Crystal	Case	Theory	Remark	Mean effective coordination number of Dy	Mean bond length of Dy [Å]	Mean Bader charge of Dy [e]	Shortest distance from Dy to Dy [Å]	Shortest distance from Dy to O vacancy [Å]	Mean change in the bond vectors far from the dopants [Å]
a free-standing (101) film of 6 cation layers cut from tetragonal (P42/nmc) ZrO2	indexed on a 3.6 × 3.6 × 5.2 Å cell, bare, doped with 2 Dy for Zr and 1 O vacancy per 45 Å² cell, dopants in the second cation layer	r²SCAN+rVV10	not checked against measurements	7.6	2.322	2.13	3.63	4.05	0.03